With HISS + one-dimensional multiphonon theory with HSE06 coupling, we obtain for Ru on Zr's site in monoclinic ZrO2 [P21/c] (net spin 2 μB at charge 0 and 1 μB at charge -1) (remark: such values missed their lab check badly, and real capture can be far faster) a direct multiphonon capture cross-section at 300 K (electron capture at charge 0) of 4.5e-23 cm².
With DD-r2SCAN + one-dimensional multiphonon theory with HSE06 coupling, we obtain for fluorine substituting for carbon neighboring a vacant silicon site in 4H-SiC [P6_3mc] (on a hexagonal C lattice site and a quasi-cubic Si lattice site, total spin moment 1 μB in the 0 charge state and 0 μB in the -1 charge state) (remark: from an extrapolated curve; other routes probably dominate; such values missed their lab check badly, and real capture can be far faster) a direct multiphonon capture cross-section at 300 K (hole capture at charge -1) of 4.5e-24 cm².